Computed values

Calculations on the reaction Rh(acac)2* → Rh(acac)* + acac* on Al/Rh-terminated RhAl(110) (acac: acetylacetonate) with optB88-vdW//rev-vdW-DF2 (remark: this method puts whole depositions too far uphill) yield a reaction energy with each species adsorbed separately of -0.53 eV.
With ωB97M-V//ωB97X-D3(BJ), we obtain for the gas-phase dissociation Ru(allyl)(CO)3 → Ru(allyl)(CO)2 + CO (remark: not checked against measurements) a bond dissociation energy at 0 K of 1.00 eV.
With rev-vdW-DF2, we obtain for SiH3SiH2 adsorbed on the Si-terminated (10-11) surface of hexagonal MoSi2 (remark: this method missed its lab check; a bond is so stretched that an adsorbate may be little more than its pieces; some starts fell apart, so it may be short-lived) a formation energy ΔE_f with respect to gaseous SiH4 and H2 of -0.99 eV.
Calculations on the reaction Si-N + NH3 → Si-NH2 + H-N of one molecule with one Si-N bond in amorphous SiCN:H dielectric whose H atomic fraction is 21% (represented by Si46N32C26H28) (at one 1.84 Å bond picked for a low transition state, with the attacked Si bonded to 1 N and 3 C, and the leaving N to 3 Si at angles of 84° and 132° to the bond, with the molecule beside it, before it reacts) with r²SCAN+rVV10 (remark: the glass is a bond-switching model) yield a partial charge of the attacked silicon from Bader analysis of 2.80 e, a QTAIM charge of the leaving N atom of -2.23 e, an atoms-in-molecules (AIM) net charge of the molecule's nitrogen of -1.42 e and a Bader charge of the transferred hydrogen of 0.44 e.
Calculations on an O atom (bonded to 2 Si at 1.59 to 1.60 Å with an angle of 168°; 1.5 Å from the defect's centre; 0.3 Å into the amorphous SiO2 from the interface) at a regular Si-Si bond with added H and Cl (charge 0; 1.0 Å into the Si from the interface) in a stack of SiO2 on Si(001) (model 2) with PBEsol ΔSCF on HSE06 geometries (remark: atoms' shifts narrowly missed their lab check; one small model of the interface) yield an O 1s CLS vs. the same atom with the defect absent of 0.42 eV, an initial-state component of the O 1s CLS vs. the same atom in the defect-free cell of 0.33 eV and a final-state (screening) contribution to the O 1s binding energy shift relative to the same atom in the defect-free structure of 0.09 eV.
Calculations on half-Heusler ZrNiBi (at the r2SCAN equilibrium geometry) with r²SCAN + Boltzmann transport with a constant mean free path (remark: this method missed its lab check) yield an apparent carrier concentration from the magnitude of the mean Hall coefficient at 295 K of 2.70 ×10²² cm⁻³ and a Hall mobility per nanometre of carrier mean free path (T = 295 K) of 1.79 cm²/Vs.
Calculations on the reaction TiCpCl3* → TiCl3* + (Cp)* on Si-terminated C54-TiSi2(111) precovered with 8.8 Cl per nm² (1.36 nm² cell) with harmonic transition-state theory on rev-vdW-DF2 (remark: this method missed its lab check on clean surfaces' barriers; the surface itself rearranges; the layer rearranges into a lower form than its reference; counts from the reactant's rearranged layer; the top may be too high, as its layer is in a higher form than the reactant's; the search may have missed a lower arrangement of the layer; may include a further rebuilding of the surface; a lower path may have been missed; only an estimate, as no saddle converged; may be too fast, as any rise to the separated fragments isn't counted) yield a log₁₀ of the forward rate constant k_f (s⁻¹) at 200 °C of -26.2, a log₁₀ of the forward rate constant k_f (s⁻¹) at 300 °C of -19.2 and a log₁₀ of the forward rate constant k_f (s⁻¹) at 400 °C of -14.3.
Calculations on the Zr(Al)–H(i) pair in alpha-Al2O3 (charge -2, C3 symmetry, local vibrational mode: the highest of 2, an asymmetric Al-H-Zr stretch) with RPBE at r²SCAN's lattice (remark: rough, as the stretch pulls hard on its neighbours) yield a harm. freq. of 2384 cm^-1.